Computed values

GGA-PBEsol predicts that PtNiGeSi [Pmn2$_1$, orthorhombic] ([001] axis strained uniaxially by -1.6%) has a longest distance from Ge to its first shell of neighbours of 2.834 Å and a mean transverse strain of 0.547 %.

rev-vdW-DF2 gives SnGeSSe [P2$_1$/m, monoclinic] (biaxially strained by -1% in the (001) plane) a longest distance from Ge to its first shell of neighbours of 2.634 Å.

GGA-PBE predicts that Ge3Si3N8 [Imm2] (-2% biaxial strain in the (001) plane) has a longest distance from Ge to its first shell of neighbours of 2.036 Å and a strain normal to the (001) plane of 1.559 %.

GGA-PBEsol gives Ir2Ni2SiGe3 [Pm] (+1% biaxial strain in the (001) plane) a longest distance from Ge to its first shell of neighbours of 2.864 Å and a strain normal to the (001) plane of -1.057 %.

r²SCAN predicts that WGeSi [Amm2] (-1% uniaxial strain along [010]) has a longest distance from Ge to its first shell of neighbours of 2.722 Å and a mean transverse strain of 0.150 %.

GGA-PBEsol predicts that palladium nickel germanide (Pd$_5$NiGe$_3$) [Amm2, orthorhombic] ([010] axis strained uniaxially by +1.2%) has a longest distance from Ge to its first shell of neighbours of 2.771 Å and a mean transverse strain of -0.491 %.

GGA-PBEsol gives orthorhombic NiGe [Pnma] (+1.6% uniaxial strain along [100]) a longest distance from Ge to its first shell of neighbours of 2.487 Å.

GGA-PBEsol predicts that CaLaPd4Ge4 [C2/m] (+3% uniaxial strain along [010]) has a longest distance from Ge to its first shell of neighbours of 2.559 Å and a mean transverse strain of -0.867 %.

r²SCAN gives Ti$_4$Si$_3$Ge [Fmmm, orthorhombic] ([001] axis strained uniaxially by -2.4%) a longest distance from Ge to its first shell of neighbours of 2.836 Å and a mean transverse strain of 0.723 %.

GGA-PBEsol predicts that GeSi$_{11}$ [Pmm2, orthorhombic] ([010] axis strained uniaxially by +3%) has a longest distance from Ge to its first shell of neighbours of 2.430 Å and a mean transverse strain of -0.677 %.

GGA-PBEsol gives Co$_8$Si$_3$Ge [Pm, monoclinic] ([010] axis strained uniaxially by -1%) a longest distance from Ge to its first shell of neighbours of 2.554 Å and a mean transverse strain of 0.334 %.

GGA-PBEsol gives GeSiO4 [C2221] a longest distance from Ge to its first shell of neighbours of 1.745 Å.

GGA-PBEsol predicts that GeSi$_2$ [Cm, monoclinic] ([100] axis strained uniaxially by -2%) has a longest distance from Ge to its first shell of neighbours of 2.444 Å and a mean transverse strain of 0.477 %.

GGA-PBEsol gives Si$_2$CGe [Cm, monoclinic] (biaxially strained by +2% in the (010) plane) a longest distance from Ge to its first shell of neighbours of 2.436 Å and a strain normal to the (010) plane of -1.878 %.

GGA-PBEsol gives Ge$_6$STe$_5$ [P1, triclinic] a longest distance from Ge to its first shell of neighbours of 3.185 Å.

GGA-PBEsol predicts that B$_{12}$GeC$_2$ [Cm, monoclinic] ([001] axis strained uniaxially by -2.4%) has a longest distance from Ge to its first shell of neighbours of 2.100 Å and a mean transverse strain of 0.598 %.